Computed values

bare Co(0001) surface, surface Co atom (bonded to 9 Co, and to C of the adsorbate; 0.1 Å above the adsorbate-free surface's top heavy atom; one of 3 alike) beside reacted AlHMe2 (split into CH3Al (on Co), H (on Co) and CH3 (on Co)), coverage 1.19 per nm² by r2SCAN ΔSCF on r2SCAN+rVV10 geometries (remark: its lab check passed, but had no case like this; other products may be lower; about the mean of a spin-split line) -> ΔBE(Co 2p3/2) vs. the substrate peak -0.02 eV, Co 2p3/2 core-level shift excluding final-state screening, relative to the same line of the substrate -0.06 eV, final-state contribution to the Co 2p3/2 core-level shift relative to the substrate peak 0.04 eV